Calculated properties

DFT-PBE gives the (111) surface of L12 CrCo3 (space group Pm-3m) an E_surf of 2.40 J/m2. DFT-r2SCAN predicts that the (101̄0) surface plane of hexagonal BaAu₅ (space group P6/mmm, hexagonal) has an E_surf of 0.76 J/m2. DFT-PBE gives the (010) surface plane of orthorhombic SrAgGe (space group Pnma, orthorhombic) an E_surf of 0.57 J/m2. DFT-PBE predicts that the (021) surface plane of orthorhombic BaSi₂ (space group Cmmm, orthorhombic) has an E_surf of 0.30 J/m2. DFT-r2SCAN gives the (311) surface of C15 TaV2 (space group Fd-3m) an E_surf of 2.87 J/m2. DFT-r2SCAN predicts that the (112̄1) surface plane of hexagonal Pt₅Ga (space group P6₃/mcm, hexagonal) has an E_surf of 1.58 J/m2. DFT-r2SCAN predicts that the (10-11) surface of MgPt2Si (space group P63/mmc) has an E_surf of 1.42 J/m2. DFT-r2SCAN predicts that the (101) surface plane of tetragonal LiMgTa₄O₁₂ (space group I4₁md, tetragonal) has an E_surf of 1.01 J/m2. DFT-r2SCAN gives the (001) surface plane of tetragonal AcMgSi (space group P4/nmm, tetragonal) an E_surf of 0.77 J/m2. DFT-r2SCAN predicts that the (121) surface plane of orthorhombic LaPdGe (space group Imm2, orthorhombic) has an E_surf of 0.94 J/m2. r2SCAN+rVV10 predicts that the (011) surface of BaSnS3 (space group Pnma) has an E_surf of 0.56 J/m2. DFT-r2SCAN gives the (022̄1) surface plane of rhombohedral YAlO₃ (space group R3̄c, rhombohedral) an E_surf of 1.83 J/m2.